HISS predicts that O vacancy with added H near the amorphous La₂O₃/amorphous SiO₂ interface (a-La₂O₃ side of interface 1, d = 1.8 Å) (remark: one site in one model; a metastable level in HSE06; the glass itself may hold the carrier; the passivant doesn't stay bonded at the defect; a nearby site is lower; a lower state of another sort isn't counted; includes a wider rearrangement of the stack; an unsure charge correction; the same calculation in HSE06 missed its lab check) has a (+3/+2) charge transition level above the a-La₂O₃ VBM of 4.95 eV.